Relaxed structures from a DFT study of Be on Si's site at the Si core of the 90° Shockley partial in SiC (F-43m)

They can include metastable forms and reference structures, such as a clean host or a free molecule. Learned potentials proposed many of the starting structures, and made any amorphous part.

The defect in the dipole's cell (BeC288Si287, charge +2), relaxed in r2SCAN:
576
Lattice="15.0888 -15.1411 0.0158 16.9147 15.1411 -0.0209 0 0 12.3218" pbc="T T T"
C 8.443 -7.887 0.015
C 13.824 -7.884 0.006
Si 15.608 -7.255 0.006
Si 20.909 -7.247 0.005
C 15.642 -5.364 0.006
C 20.928 -5.377 0.008
Si 22.702 -4.781 0.024
Si 6.622 -4.695 0.006
Si 17.431 -4.735 0.004
C 22.753 -2.897 0.024
C 27.853 -2.914 0.004
C 17.531 -2.845 0.002
Si 14.019 -2.207 0.001
C 14.244 -0.313 -0.001
Si 11.021 0.505 0.018
C 16.257 2.211 -0.002
C 27.274 2.156 0.001
C 11.007 2.309 0.003
Si 18.071 2.843 -0.006
Si 12.807 2.898 0.004
C 18.147 4.734 0
C 23.547 4.679 0.026
C 7.583 4.805 -0.006
C 12.845 4.755 0.008
Si 25.352 5.324 0.002
Si 9.344 5.402 -0.003
Si 14.622 5.376 0.004
Si 19.948 5.354 0.003
C 9.343 7.249 0.005
C 14.633 7.252 0.006
C 19.97 7.256 0
Si 11.107 7.86 0.022
Si 16.402 7.888 -0.001
Si 21.761 7.886 0.004
C 11.086 9.719 0.049
C 16.371 9.777 -0.007
C 21.748 9.799 -0.008
Si 12.833 10.359 0.004
Si 18.138 10.41 -0.011
Si 23.543 2.753 0.063
Si 24.525 -2.321 0.17
C 25.06 -0.498 0.604
C 26.597 -0.492 1.312
C 13.065 -12.936 1.538
Si 14.824 -12.295 1.541
C 14.745 -10.407 1.544
C 20.036 -10.357 1.533
Si 11.133 -9.809 1.549
Si 16.51 -9.77 1.543
C 11.13 -7.89 1.547
C 16.494 -7.885 1.544
C 21.776 -7.869 1.546
Si 12.929 -7.258 1.548
Si 18.263 -7.249 1.544
C 12.962 -5.352 1.548
C 18.292 -5.369 1.544
C 7.554 -5.305 1.546
Si 9.37 -4.688 1.524
Si 14.769 -4.733 1.547
Si 20.067 -4.749 1.547
C 20.146 -2.867 1.541
C 3.852 -2.807 1.547
C 9.418 -2.763 1.488
C 14.866 -2.836 1.547
Si 11.298 -2.188 1.526
Si 16.688 -2.208 1.54
C 22.166 -0.381 1.488
C 11.595 -0.286 1.545
C 16.909 -0.319 1.525
Si 18.748 0.311 1.498
Si 30.19 0.312 1.498
Si 3.509 0.356 1.535
Si 13.458 0.351 1.543
Si 8.467 0.533 1.544
C 3.276 2.234 1.524
C 13.618 2.225 1.543
C 18.947 2.198 1.528
C 8.418 2.338 1.538
Si 26.272 2.723 1.548
Si 20.789 2.803 1.532
Si 4.986 2.925 1.518
Si 15.416 2.855 1.541
C 15.485 4.737 1.543
C 20.842 4.708 1.541
C 26.245 4.662 1.536
C 10.209 4.779 1.547
Si 6.695 5.424 1.52
Si 17.272 5.37 1.54
C 22.667 7.249 1.546
C 17.291 7.26 1.539
Si 13.748 7.874 1.548
Si 19.074 7.891 1.538
C 13.719 9.75 1.547
C 19.052 9.79 1.532
Si 15.469 10.396 1.533
Si 20.833 10.429 1.531
C 15.384 12.283 1.517
Si 17.124 12.93 1.513
C 16.919 14.823 1.495
Si 23.548 -7.282 1.555
Si 7.545 -7.243 1.557
C 23.545 -5.439 1.562
Si 25.295 -4.832 1.626
Si 21.923 -2.27 1.554
Si 26.97 -2.327 1.552
Si 5.638 -2.146 1.551
C 5.39 -0.245 1.552
Si 10.19 2.935 1.567
Si 22.652 5.322 1.565
Si 11.982 5.381 1.553
C 11.986 7.24 1.559
C 25.267 -2.991 1.715
C 24.383 2.106 1.654
Si 23.918 0.232 1.867
C 9.114 -0.302 3.029
C 29.295 -0.336 3.001
Si 21.333 0.269 3.018
Si 27.41 0.265 2.957
Si 14.474 12.917 3.05
C 15.725 -12.926 3.079
Si 17.467 -12.281 3.084
C 12.055 -10.424 3.086
C 17.4 -10.4 3.084
Si 13.837 -9.784 3.084
Si 19.149 -9.75 3.083
C 8.443 -7.891 3.094
C 13.825 -7.887 3.086
C 19.133 -7.883 3.086
Si 15.608 -7.257 3.085
Si 20.894 -7.261 3.086
Si 10.238 -7.244 3.088
C 15.643 -5.365 3.086
C 20.903 -5.409 3.088
C 10.257 -5.316 3.082
Si 22.67 -4.839 3.094
Si 6.656 -4.656 3.091
Si 12.076 -4.712 3.089
Si 17.43 -4.736 3.085
C 22.676 -3.015 3.089
C 27.856 -2.901 3.098
C 12.149 -2.8 3.094
C 17.526 -2.848 3.082
C 6.659 -2.673 3.087
Si 2.88 -2.2 3.075
Si 14.006 -2.2 3.089
Si 19.32 -2.223 3.078
Si 8.598 -2.148 3.061
C 2.65 -0.305 3.055
C 14.228 -0.309 3.096
C 19.531 -0.335 3.057
Si 0.838 0.325 3.052
Si 16.074 0.327 3.077
Si 10.854 0.365 3.131
C 11.009 2.239 3.086
C 16.265 2.211 3.077
C 21.651 2.155 3.095
C 27.25 2.162 3.06
C 5.818 2.371 3.073
Si 18.077 2.84 3.072
Si 29.039 2.817 3.055
Si 12.786 2.865 3.093
Si 7.556 3.003 3.072
C 12.841 4.737 3.089
C 18.151 4.733 3.077
C 23.544 4.677 3.126
C 7.573 4.833 3.065
Si 25.352 5.319 3.084
Si 9.341 5.413 3.086
Si 14.617 5.368 3.086
Si 19.953 5.354 3.08
C 14.629 7.246 3.086
C 9.341 7.259 3.086
C 19.976 7.262 3.077
Si 11.11 7.855 3.105
Si 16.398 7.884 3.08
Si 21.772 7.896 3.082
C 11.095 9.704 3.13
C 16.366 9.771 3.073
C 21.768 9.825 3.072
Si 12.832 10.362 3.093
Si 18.131 10.406 3.069
C 18.04 12.297 3.055
Si 6.014 0.53 3.173
Si 23.531 2.753 3.184
Si 24.358 -2.344 3.267
C 23.842 -0.512 3.731
Si 8.114 0.532 4.328
C 22.299 -0.501 4.404
C 26.741 -0.38 4.542
C 13.047 -12.94 4.617
Si 14.814 -12.3 4.621
C 14.74 -10.411 4.626
C 20.029 -10.355 4.635
Si 11.152 -9.787 4.629
Si 16.506 -9.772 4.626
C 11.141 -7.878 4.627
C 16.49 -7.887 4.627
C 21.776 -7.864 4.629
Si 12.935 -7.252 4.626
Si 18.26 -7.253 4.627
Si 23.548 -7.272 4.642
Si 7.543 -7.247 4.635
C 18.287 -5.375 4.627
C 23.546 -5.422 4.646
C 7.551 -5.312 4.63
C 12.967 -5.35 4.625
Si 20.06 -4.762 4.627
Si 9.364 -4.684 4.636
Si 14.771 -4.731 4.626
C 20.132 -2.89 4.622
C 3.817 -2.834 4.613
C 9.401 -2.751 4.646
C 14.868 -2.837 4.625
Si 21.905 -2.326 4.612
Si 26.965 -2.27 4.629
Si 5.583 -2.159 4.613
Si 16.686 -2.206 4.622
C 5.182 -0.284 4.633
C 16.9 -0.318 4.618
Si 3.426 0.34 4.616
Si 18.722 0.315 4.601
Si 30.163 0.309 4.561
C 3.256 2.23 4.614
C 13.625 2.22 4.628
C 18.933 2.203 4.616
C 8.43 2.337 4.577
Si 15.415 2.849 4.622
Si 20.768 2.816 4.62
Si 26.343 2.803 4.634
Si 4.968 2.925 4.621
Si 10.19 2.92 4.622
C 15.487 4.734 4.623
C 20.834 4.716 4.625
C 26.282 4.707 4.619
C 10.212 4.776 4.618
Si 22.645 5.333 4.647
Si 6.691 5.427 4.612
Si 11.983 5.38 4.633
Si 17.271 5.365 4.619
C 11.988 7.24 4.641
C 17.289 7.255 4.619
C 22.663 7.252 4.627
Si 13.75 7.872 4.628
Si 19.07 7.882 4.617
C 13.721 9.744 4.626
C 19.041 9.778 4.609
Si 15.467 10.397 4.612
Si 20.818 10.413 4.609
C 15.379 12.287 4.596
Si 17.119 12.93 4.592
C 16.907 14.824 4.568
Si 25.304 -4.82 4.684
C 25.282 -2.97 4.739
Si 11.288 -2.162 4.662
C 11.564 -0.272 4.709
Si 13.413 0.343 4.661
C 24.559 2.14 4.739
Si 24.992 0.259 4.951
C 7.793 -0.286 5.974
Si 21.506 0.26 6.046
Si 8.315 -2.147 6.113
C 19.617 -0.338 6.101
C 29.375 -0.339 6.12
Si 0.818 0.323 6.149
Si 27.575 0.263 6.077
Si 6.035 0.364 6.135
C 21.683 2.156 6.136
C 5.875 2.254 6.134
Si 7.58 2.961 6.123
C 7.574 4.806 6.137
Si 18.13 10.404 6.148
C 18.039 12.296 6.137
Si 14.479 12.908 6.139
C 15.719 -12.928 6.165
Si 17.461 -12.281 6.166
C 12.058 -10.418 6.17
C 17.4 -10.398 6.169
Si 13.839 -9.781 6.168
Si 19.149 -9.741 6.17
C 8.443 -7.889 6.175
C 13.825 -7.884 6.167
C 19.14 -7.87 6.171
Si 15.608 -7.255 6.167
Si 10.24 -7.249 6.169
Si 20.907 -7.246 6.172
C 15.642 -5.363 6.167
C 20.928 -5.376 6.172
C 10.268 -5.33 6.163
Si 22.702 -4.781 6.186
Si 6.601 -4.713 6.166
Si 12.085 -4.72 6.169
Si 17.431 -4.734 6.166
C 22.754 -2.897 6.185
C 27.853 -2.914 6.166
C 6.527 -2.816 6.155
C 12.177 -2.822 6.174
C 17.53 -2.844 6.162
Si 2.879 -2.207 6.159
Si 14.018 -2.201 6.171
Si 19.331 -2.22 6.154
C 2.634 -0.313 6.166
C 14.252 -0.315 6.18
Si 16.067 0.324 6.16
C 16.261 2.21 6.163
C 27.274 2.156 6.163
C 11.059 2.344 6.165
Si 18.07 2.841 6.157
Si 23.543 2.752 6.224
Si 29.05 2.827 6.151
Si 12.814 2.902 6.167
C 18.146 4.731 6.162
C 23.547 4.678 6.187
C 12.861 4.765 6.17
Si 19.946 5.35 6.164
Si 25.352 5.322 6.163
Si 9.341 5.404 6.155
Si 14.626 5.38 6.165
C 19.965 7.249 6.16
C 9.34 7.252 6.162
C 14.635 7.256 6.167
Si 11.106 7.861 6.183
Si 16.401 7.887 6.159
Si 21.755 7.877 6.164
C 11.085 9.72 6.209
C 16.367 9.774 6.154
C 21.732 9.781 6.151
Si 12.832 10.359 6.165
Si 24.526 -2.321 6.33
Si 10.865 0.502 6.308
C 25.061 -0.498 6.765
Si 8.744 0.529 7.35
C 26.597 -0.492 7.473
C 9.384 -2.713 7.644
C 22.166 -0.381 7.648
C 8.447 2.347 7.628
C 13.063 -12.937 7.704
Si 14.822 -12.296 7.707
C 14.744 -10.408 7.708
C 20.042 -10.379 7.701
Si 11.132 -9.81 7.711
Si 16.508 -9.77 7.708
C 11.131 -7.891 7.709
C 16.493 -7.885 7.708
C 21.778 -7.881 7.708
Si 12.93 -7.259 7.709
Si 23.547 -7.285 7.716
Si 7.545 -7.245 7.716
Si 18.262 -7.249 7.709
C 12.965 -5.356 7.71
C 18.291 -5.368 7.707
C 23.544 -5.441 7.722
C 7.549 -5.31 7.702
Si 9.359 -4.662 7.681
Si 14.77 -4.734 7.708
Si 20.067 -4.75 7.71
C 20.145 -2.867 7.702
C 3.826 -2.827 7.704
C 14.87 -2.839 7.71
Si 21.923 -2.271 7.714
Si 26.97 -2.327 7.713
Si 5.605 -2.19 7.707
Si 11.304 -2.159 7.7
Si 16.69 -2.207 7.701
C 5.33 -0.293 7.714
C 16.919 -0.32 7.687
Si 3.465 0.347 7.697
Si 13.445 0.332 7.733
Si 18.751 0.311 7.659
Si 30.186 0.312 7.668
C 3.279 2.227 7.689
C 13.623 2.218 7.71
C 18.949 2.198 7.69
Si 26.272 2.723 7.71
Si 20.789 2.802 7.694
Si 5.002 2.899 7.664
Si 15.411 2.85 7.705
Si 10.19 2.971 7.683
C 15.486 4.735 7.705
C 20.841 4.706 7.702
C 26.245 4.662 7.697
C 10.217 4.81 7.703
Si 22.652 5.321 7.726
Si 6.703 5.405 7.686
Si 11.987 5.393 7.707
Si 17.27 5.366 7.702
C 22.666 7.245 7.707
C 11.99 7.25 7.719
C 17.288 7.257 7.7
Si 13.75 7.879 7.708
Si 19.069 7.884 7.698
C 13.719 9.753 7.709
C 19.042 9.781 7.692
Si 15.469 10.397 7.695
Si 20.819 10.413 7.689
C 15.383 12.282 7.681
Si 17.121 12.928 7.678
C 16.914 14.821 7.673
Si 25.294 -4.833 7.787
C 11.664 -0.295 7.78
C 24.383 2.105 7.815
C 25.267 -2.991 7.876
Si 23.918 0.232 8.027
C 8.753 -0.206 9.116
Si 27.408 0.264 9.12
C 15.734 -12.927 9.245
Si 17.477 -12.281 9.246
C 12.054 -10.425 9.248
C 17.404 -10.403 9.247
Si 13.836 -9.784 9.247
Si 19.155 -9.76 9.244
C 13.824 -7.889 9.247
C 19.136 -7.891 9.247
Si 15.608 -7.257 9.247
Si 20.898 -7.27 9.248
Si 10.235 -7.239 9.245
C 15.644 -5.367 9.247
C 20.904 -5.415 9.25
C 10.254 -5.305 9.235
Si 6.648 -4.668 9.244
Si 12.078 -4.715 9.247
Si 17.43 -4.735 9.246
C 17.528 -2.847 9.243
C 6.634 -2.715 9.233
Si 2.887 -2.207 9.242
Si 14.014 -2.203 9.25
Si 19.322 -2.223 9.24
Si 8.522 -2.084 9.206
C 2.673 -0.309 9.243
C 19.535 -0.335 9.218
C 29.292 -0.336 9.167
Si 0.844 0.325 9.228
Si 16.092 0.324 9.243
Si 21.335 0.268 9.179
Si 10.725 0.398 9.245
Si 5.997 0.479 9.219
C 16.267 2.21 9.241
C 27.249 2.162 9.222
C 5.884 2.292 9.216
C 10.981 2.26 9.23
Si 18.078 2.84 9.235
Si 29.038 2.817 9.218
Si 7.633 2.926 9.215
Si 12.768 2.866 9.237
C 12.838 4.74 9.248
C 18.151 4.733 9.239
C 7.584 4.788 9.219
Si 25.352 5.32 9.245
Si 9.341 5.409 9.242
Si 14.614 5.367 9.243
Si 19.952 5.353 9.242
C 14.629 7.247 9.246
C 9.339 7.258 9.248
C 19.974 7.259 9.238
Si 16.398 7.884 9.24
Si 21.769 7.892 9.242
C 16.367 9.772 9.235
C 21.761 9.816 9.23
Si 18.132 10.405 9.23
C 18.044 12.298 9.22
Si 14.474 12.917 9.213
C 8.442 -7.89 9.255
Si 22.671 -4.842 9.255
C 22.675 -3.017 9.251
C 27.856 -2.901 9.261
C 12.156 -2.814 9.254
C 14.271 -0.315 9.263
C 21.652 2.155 9.256
Si 23.532 2.754 9.345
C 23.544 4.678 9.288
Si 11.109 7.854 9.265
C 11.094 9.704 9.291
Si 12.832 10.362 9.254
Si 24.357 -2.345 9.428
C 23.842 -0.513 9.892
C 22.3 -0.501 10.565
C 26.738 -0.38 10.704
Si 30.164 0.31 10.725
Be 8.427 0.602 10.701
C 16.912 14.823 10.735
C 13.05 -12.939 10.778
Si 14.818 -12.299 10.782
C 14.741 -10.41 10.787
C 20.049 -10.376 10.785
Si 11.151 -9.786 10.788
Si 16.507 -9.773 10.786
C 11.14 -7.876 10.784
C 16.491 -7.888 10.787
C 21.782 -7.879 10.789
Si 12.935 -7.254 10.786
Si 18.26 -7.254 10.785
Si 23.55 -7.276 10.804
Si 7.544 -7.243 10.796
C 12.968 -5.354 10.784
C 18.287 -5.376 10.787
C 23.547 -5.425 10.809
C 7.552 -5.308 10.788
Si 20.061 -4.764 10.787
Si 25.304 -4.822 10.846
Si 9.361 -4.67 10.782
Si 14.773 -4.734 10.786
C 20.132 -2.891 10.783
C 3.847 -2.817 10.778
C 14.874 -2.841 10.786
C 9.393 -2.727 10.781
Si 21.906 -2.327 10.773
Si 26.964 -2.271 10.79
Si 5.633 -2.18 10.77
Si 11.275 -2.186 10.796
Si 16.691 -2.207 10.783
C 5.398 -0.277 10.774
C 11.518 -0.285 10.795
C 16.916 -0.32 10.783
Si 13.44 0.35 10.779
Si 18.731 0.315 10.765
Si 3.498 0.355 10.774
C 3.294 2.231 10.769
C 13.607 2.224 10.783
C 18.936 2.204 10.778
C 8.438 2.326 10.761
Si 20.77 2.817 10.781
Si 26.342 2.803 10.795
Si 5.015 2.903 10.779
Si 10.152 2.93 10.759
Si 15.412 2.852 10.778
C 15.483 4.735 10.783
C 20.835 4.718 10.787
C 26.281 4.708 10.78
C 10.217 4.783 10.782
Si 22.645 5.335 10.808
Si 6.711 5.405 10.765
Si 11.98 5.383 10.787
Si 17.271 5.367 10.78
C 11.989 7.242 10.802
C 17.29 7.257 10.78
C 22.664 7.255 10.788
Si 13.75 7.873 10.788
Si 19.073 7.886 10.778
C 13.723 9.745 10.788
C 19.049 9.786 10.771
Si 15.469 10.398 10.774
Si 20.83 10.42 10.77
C 15.383 12.288 10.759
Si 17.124 12.931 10.756
C 25.281 -2.972 10.9
C 24.558 2.14 10.9
Si 24.99 0.259 11.112
Si 21.507 0.26 12.209
Si 27.573 0.263 12.237
C 15.731 -12.926 12.319
Si 17.475 -12.28 12.323
C 12.058 -10.417 12.329
C 17.405 -10.398 12.323
Si 13.839 -9.78 12.328
Si 19.155 -9.742 12.32
C 19.142 -7.871 12.323
Si 10.24 -7.249 12.325
C 10.268 -5.33 12.314
Si 12.085 -4.724 12.323
C 6.576 -2.778 12.32
C 12.175 -2.82 12.32
Si 2.904 -2.2 12.321
Si 19.333 -2.22 12.315
Si 8.39 -2.14 12.302
C 2.693 -0.306 12.311
C 8.116 -0.253 12.301
C 19.62 -0.338 12.264
C 29.373 -0.339 12.279
Si 0.843 0.326 12.3
Si 16.074 0.325 12.313
Si 6.172 0.42 12.315
C 21.684 2.156 12.298
C 5.899 2.274 12.314
Si 29.05 2.828 12.31
Si 7.609 2.958 12.271
C 18.055 12.305 12.299
Si 14.479 12.908 12.299
